Simulation summary

PBE0-D3(BJ) run on gas-phase reaction As(SiH3)3 → As(SiH3)2 + SiH3 finished: interatomic distance from arsenic to the silicon atom of the leaving ligand in the reactant = 2.356 Å, cumulative Wiberg-Mayer bond order of the leaving ligand to the remaining fragment = 0.99, relaxed force constant (1/compliance constant) of the scissile bond = 164 N/m, QTAIM charge of the leaving ligand in the reactant = 0.43 e, unrelaxed electronic dissociation energy = 290 kJ/mol